Simulation summary

formula	symmetry	theory	remark	result
WTeO6	P21/c	r2SCAN+rVV10	-	density 7.01 g/cm³; energy above competing phases 26 meV/atom; cohesive energy 5.15 eV/atom
La3Ni6Si2(110) surface	Im-3m	DFT (r2SCAN)	on the LaNiSi side of (110), with the saddle 0.23 eV below the gas	barrier to splitting gaseous NH3 in r2SCAN 0.00 eV